First-principles data

- SnSi₂O₆ (space group C2, monoclinic): HSE06 computed band gap 5.20 eV